crystal	symmetry	system	functional	remark	result
the reaction Rh(C2H4)(acac)* → Rh(C2H4)* + acac* on Rh(100)	-	acac: acetylacetonate	rev-vdW-DF2	this method missed its lab check	activation barrier from the adsorbed reactant 0.47 eV
SiO₂(101) surface (α-cristobalite) bearing 4.9 OH/nm² as single silanols	-	reaction O-Mn(EtCp)* + N2H4 → O-Mn(NHNH2)* + EtCpH (co-reactant's ligand exchange; following O-H* + Mn(EtCp)2 → O-Mn(EtCp)* + EtCpH; the grafted Mn is bonded to one O and one OH of the surface), surface supercell of 1.63 nm²	transition-state theory on HSE06-D3(BJ)//r2SCAN+rVV10	r2SCAN+rVV10 missed its lab check on barriers; the products lie above the transition state	log10 of the rate constant of crossing the barrier in s⁻¹ (from the adsorbed state, 300 °C) 3.9; log10 of the rate constant of crossing the barrier in s⁻¹ (from the adsorbed state, 400 °C) 5.1
TiN(111)/HfO₂(001)/TiN(111) heterostructure with HfO₂ in the monoclinic phase	-	Ti atom (bonded to 4 N at 2.05 to 2.11 Å and 1 O at 2.23 Å; bonded to the added N; in the electrode's outer plane) at interstitial N (1.4 Å outside the electrode's outer plane) in a stack	LAK ΔSCF on r2SCAN geometries	atoms' shifts narrowly missed their lab check; one small model of the interface	core-level Ti 2p binding-energy shift (relative to the same atom without the defect) 0.10 eV
Al	Fm-3m	randomly distributed substitutional Ni on Al sites, concentration of 2.9 per 100 host sites	r2SCAN on PBEsol geometries	-	density of states at the Fermi level 0.36 states/(eV atom)